First-principles data

DFT-PBE gives tetragonal bismuth titanium aluminum oxide (Bi₂TiAlO₆) [P4/mmm] a mean atomic volume of 11.8 Å³/atom.
DFT-PBE predicts that triclinic scandium aluminum indium nitride (Sc₂AlIn₃N₆) [P1] (at 7.5 GPa) has a computed VBM–CBM gap of 1.85 eV.